{"formula": "La(C₂O₄)(H₂O)₇⁺ (aq)", "case": "capped square antiprismatic, singlet, ligand bound by 2 carboxyl O; ligand, in any protonation state: oxalate", "xc": "B3LYP-D4/C-PCM with no outer waters", "harmonic wavenumber of the highest-frequency mode [1/cm]": 3845}
{"formula": "an As vacancy near the interface of Al2O3 on cation-terminated In0.5Ga0.5As(001)", "case": "1.9 Å into the In0.5Ga0.5As from interface 2, the lower cation-terminated (001) face of In0.5Ga0.5As against Al2O3, at a site bonded to 2 Ga + 2 In", "xc": "HISS", "remark": "one site in one model; shallow levels aren't counted; includes a wider rearrangement of the stack; the defect moves or rebonds away from this site", "lowest-energy charge state with the Fermi level at the In₀.₅Ga₀.₅As valence band edge [e]": 3, "stable charge state at the CBM of In₀.₅Ga₀.₅As [e]": 1}
{"formula": "clean (0001) facet of Ru", "case": "(ethylcyclopentadienyl)(pyrrolyl)ruthenium adsorbed on a full inhibitor layer of (dimethylamino)trimethylsilane (bound by SiMe3(NMe2) → SiC5H14N* + ½ H2; 1.9 per nm²), less one molecule per cell,, slab cell with a surface area of 1.57 nm²", "xc": "transition-state theory on optB88-vdW//r2SCAN+rVV10", "remark": "not checked against measurements; with estimated vibrations", "Ea(molecular desorption, 250 °C) in the Arrhenius rate law [eV]": 2.27, "log10 of the rate coefficient for molecular desorption in s⁻¹ at 150 °C": -8.9, "log10 of the rate coefficient for molecular desorption in s⁻¹ at 250 °C": -3.7, "log10 of the rate coefficient for molecular desorption in s⁻¹ at 350 °C": -0.3}
{"formula": "bixbyite In₂O₃", "sg": "Ia-3", "case": "F-on-O substitution (F_{O}), q = +1, defect density 1×10²⁰ cm⁻³, without phonon-carrier scattering", "xc": "r2SCAN + T-matrix and Boltzmann transport", "remark": "this method missed its lab check on dopants that give free carriers; the change in the bonds probably reaches beyond the atoms calculated", "average inverse relaxation time for phonon-defect scattering at 0.5 THz (mass term only) [ns⁻¹]": 1.1e-05, "average inverse relaxation time for phonon-defect scattering at 1 THz (mass term only) [ns⁻¹]": 0.00016, "average inverse relaxation time for phonon-defect scattering at 1.5 THz (mass term only) [ns⁻¹]": 0.00078, "average inverse relaxation time for phonon-defect scattering at 2 THz (mass term only) [ns⁻¹]": 0.0024, "average inverse relaxation time for phonon-defect scattering at 3 THz (mass term only) [ns⁻¹]": 0.0088, "average inverse relaxation time for phonon-defect scattering at 4 THz (mass term only) [ns⁻¹]": 0.011}
{"formula": "gas-phase reaction Hf(OEt)4 → Hf(OH)(OEt)3 + C2H4", "xc": "transition-state theory on ωB97M-V//PBE0-D3(BJ)", "remark": "not checked against measurements", "log10 of the first-order rate coefficient at the high-pressure limit, in s⁻¹, at 200 °C": -17.4, "log10 of the first-order rate coefficient at the high-pressure limit, in s⁻¹, at 300 °C": -12.0, "log10 of the first-order rate coefficient at the high-pressure limit, in s⁻¹, at 400 °C": -8.2}
{"formula": "amorphous HfO2 with 6.7 OH per nm²", "case": "reaction O-H* + APTES → O-Si(OEt)2(C3H8N)* + EtOH (APTES = (3-aminopropyl)triethoxysilane), 1.19 nm² cell", "xc": "HSE06-D3(BJ)//r2SCAN+rVV10", "remark": "not checked against measurements; one patch of a glass that a learned potential made", "reaction energy from the separated reactants to the adsorbed products [eV]": -2.48, "reaction energy between isolated reactants and isolated products [eV]": -1.82, "desorption energy of the gaseous by-product [eV]": 0.66}
{"formula": "AlN", "case": "C-on-N substitution (C_{N}), charge -1, atom: N with 4 Al at 1.87 to 1.92 Å, 3.1 Å from the defect", "xc": "PBEsol ΔSCF on r2SCAN geometries", "remark": "such values missed their lab check", "N 1s XPS chemical shift relative to the defect-free host [eV]": -0.60}
{"formula": "an extra K atom in amorphous GeO2", "case": "charge +1, mean over cells", "xc": "HSE06 on r2SCAN geometries", "remark": "not checked against measurements; a learned potential made the glass", "effective migration barrier over 10 Å, measured from the lowest site [eV]": 0.64}
{"formula": "Li₃In₂", "sg": "R-3m", "case": "r2SCAN-relaxed structure", "xc": "r2SCAN + Boltzmann transport with a constant mean free path", "remark": "not checked against measurements", "transverse orbital magnetoresistance Δρ/ρ at Bλ = 100 T nm (averaged over three axes) [%]": 0.82, "transverse orbital magnetoresistance Δρ/ρ at Bλ = 1000 T nm (averaged over three axes) [%]": 21, "longitudinal orbital MR ratio [ρ(B) − ρ(0)]/ρ(0) at Bℓ = 100 T nm, three-axis mean [%]": 0.38, "longitudinal orbital MR ratio [ρ(B) − ρ(0)]/ρ(0) at Bℓ = 1000 T nm, three-axis mean [%]": 16}
{"formula": "H-terminated Si(100)-(2×1) with one H per dimer atom", "case": "reaction Si-H* + Hf(NEtMe)4 → Si-NEtMe* + HfH(NEtMe)3 (ligand's swap with surface hydrogen), lateral cell area of 1.18 nm²", "xc": "HSE06-D3(BJ)//r2SCAN+rVV10", "remark": "not checked against measurements; crowded by its periodic images", "activation energy from the adsorbed state [eV]": 0.95, "saddle-point energy relative to the separated reactants [eV]": -0.06, "reverse barrier from the adsorbed products [eV]": 0.61}
{"formula": "diffusion of Mo atoms in bulk Mo", "xc": "RPBE+D4", "remark": "the same calculation in r2SCAN missed its lab check", "E_f(Mo_i) [eV]": 7.99}
{"formula": "H₂O on the clean Ta-terminated (0001) surface of θ-TaN", "case": "molecular adsorbate, areal density 1.12 nm⁻²", "xc": "RPBE", "remark": "the surface is metastable, as it has a lower form; at best metastable, as a reacted form is lower in r2SCAN+rVV10", "shortest O-Ta bond length between adsorbate and surface [Å]": 2.33}
{"formula": "GaP", "case": "F-on-P substitution (F_{P}), 1×10²⁰ cm⁻³ defects in the +2 charge state, F displaced from the lattice site on relaxation, without phonon–carrier scattering", "xc": "HSE06 (partly with r2SCAN force constants) + T-matrix and Boltzmann transport", "remark": "the same calculation in r2SCAN missed its lab check on dopants that give free carriers; the defect's scattering is probably a little low", "lattice thermal conductivity κL at 200 K [W/m·K]": 42.4, "lattice thermal conductivity κL at 400 K [W/m·K]": 24.8, "lattice thermal conductivity κL at 600 K [W/m·K]": 18.3}
{"formula": "Mo₂N", "sg": "I4₁/amd", "case": "vacancy-mediated migration of Ni, replacing molybdenum, with a molybdenum-site vacancy as its partner", "xc": "r²SCAN", "Bader charge on Ni at the saddle point [e]": 0.18, "magnetic moment of Ni at the transition state [μB]": 0.27, "saddle-point relaxation volume [Å^3]": -2.0, "nearest nickel-nitrogen distance at the transition state [Å]": 1.97, "nearest nickel-molybdenum distance at the transition state [Å]": 2.45}
{"formula": "Hf₂Pd₂In", "sg": "P4/mbm", "case": "r2SCAN-relaxed structure", "xc": "r2SCAN with spin–orbit coupling + Boltzmann transport with a constant mean free path", "remark": "not checked against measurements", "transverse orbital magnetoresistance Δρ/ρ at Bλ = 100 T nm (averaged over three axes) [%]": 2.1, "transverse orbital magnetoresistance Δρ/ρ at Bλ = 1000 T nm (averaged over three axes) [%]": 55, "longitudinal orbital MR ratio [ρ(B) − ρ(0)]/ρ(0) at Bℓ = 100 T nm, three-axis mean [%]": 1.3, "longitudinal orbital MR ratio [ρ(B) − ρ(0)]/ρ(0) at Bℓ = 1000 T nm, three-axis mean [%]": 22}
{"formula": "(H₂)_i in amorphous In–Ga–Zn–O (In:Ga:Zn = 1:3:2)", "case": "mean across sites adjacent to voids", "xc": "HISS", "remark": "a learned potential made the glass; not checked against measurements", "lowest reaction barrier for forming a metal–hydrogen bond and a hydroxyl from H₂ in a single step at charge 0 [eV]": 0.95, "smallest site-to-site hopping barrier of H₂ (one hop, charge 0) [eV]": 0.93}
{"formula": "tetragonal (P4mm) PbTiO₃(001) sandwiched between short-circuited Ag(001) electrodes", "case": "17 cation planes thick, ending in PbO, fcc Ag strained to fit the film, abrupt single-domain model, planes counted from the interface that the polarization points away from", "xc": "r2SCAN+rVV10", "remark": "not checked against measurements; the electrode is strained by up to 5.0%", "layer-resolved out-of-plane cation–anion polar shift (cation layer 13) [Å]": 0.28, "layer-resolved out-of-plane cation–anion polar shift (cation layer 14) [Å]": 0.23, "layer-resolved out-of-plane cation–anion polar shift (cation layer 15) [Å]": 0.28, "layer-resolved out-of-plane cation–anion polar shift (cation layer 16) [Å]": 0.23, "layer-resolved out-of-plane cation–anion polar shift (cation layer 17) [Å]": 0.27}
{"formula": "pristine β-Si₃N₄(0001)", "case": "C atom (in C4H11NSi; bonded to 3 H and N; C-N 1.50 Å) of reacted SiMe3(NMe2) (split into C4H11NSi (on N and Si), H (on N) and CH3 (on Si)), at a coverage of 0.67/nm²", "xc": "HSE06 ΔSCF on r2SCAN+rVV10 geometries", "remark": "its lab check passed, but had no case like this; the surface is metastable, as it has a lower form; other products may be lower", "C 1s binding energy (referenced to the vacuum level of the adsorbate-free surface, calibrated to one measured line) [eV]": 292.62}
{"formula": "amorphous InGaZnO₄ generated with a cooling rate of 3 K/ps", "case": "O atom (bonded to 2 In, 1 Ga and 1 Zn at 1.97 to 2.27 Å), no defects, quench #1", "xc": "HSE06 on r2SCAN geometries", "remark": "such values missed their lab check; a learned potential made the glass", "oxygen-17 quadrupolar coupling C_Q [MHz]": -1.95}
{"formula": "SOCl2 adsorbed on hydroxylated monoclinic ZrO2(-111), with 4.5 bridging OH per nm²", "case": "coverage 0.75 per nm², intact", "xc": "rev-vdW-DF2//r2SCAN+rVV10", "remark": "not checked against measurements; at best metastable, as a reacted form is lower in r2SCAN+rVV10", "adsorption energy, defined as E(adsorbate/surface) − E(surface) − E(free adsorbate) [eV]": -0.81}
{"formula": "an isolated pair of neutral Si and Re atoms", "case": "lowest electronic state found, classical scattering by the repulsive part of the potential, by centre-of-mass energy", "xc": "scalar-relativistic Hartree-Fock", "remark": "not checked against measurements", "cross section for momentum transfer at an energy of 100 eV [Å²]": 4.03, "cross section for momentum transfer at an energy of 300 eV [Å²]": 2.45, "cross section for momentum transfer at an energy of 1000 eV [Å²]": 1.27, "cross section for momentum transfer at an energy of 3000 eV [Å²]": 0.643}
{"formula": "gaseous Ge(tBu)Cl3", "case": "name: (tert-butyl)trichlorogermane", "xc": "ωB97M-V//ωB97X-D3(BJ)", "ΔE_relax (cation, neutral geometry → cation geometry) [eV]": -0.86}
{"formula": "surface V_Os on OsSi(110) (CsCl prototype, Os/Si termination)", "case": "non-reconstructed surface", "xc": "PBEsol + transition-state theory with r2SCAN vibrations", "remark": "the same calculation in r2SCAN missed its lab check on pure metals' adatoms; this ideal face wouldn't be stable in equilibrium", "decimal logarithm of the defect diffusivity in cm²/s for surface migration across [001] at 300 °C": -31.1, "log10 of the surface diffusion coefficient for mass transport times layer thickness, δD_s in cm³/s, at 100 °C across [001] for the stoichiometric crystal": -58.9, "log10 of the surface diffusion coefficient for mass transport times layer thickness, δD_s in cm³/s, at 300 °C across [001] for the stoichiometric crystal": -41.7, "log10 of the surface diffusion coefficient for mass transport times layer thickness, δD_s in cm³/s, at 400 °C across [001] for the stoichiometric crystal": -37.0}
{"formula": "dehydrated amorphous SiO₂ with strained, exposed Si sites and 1.4 free OH/nm²", "case": "O atom (in C4H10O3P; bonded to P; accepting an H bond from O) of reacted BuPO3H2 (split into C4H10O3P (on Si) and H (on O)), at a coverage of 0.69/nm²", "xc": "r2SCAN on r2SCAN+rVV10 geometries", "remark": "one small patch, and a learned potential made the glass; the surface is metastable, as it has a lower form; other products may be lower", "Bader atomic charge q(O) in the electronic ground state [e]": -1.49, "final-state partial charge on O from Bader analysis, including the charge of the core hole [e]": -0.82, "ΔN_Bader of the adsorbate (core-hole state minus ground state, overestimates charge transfer)": 0.08}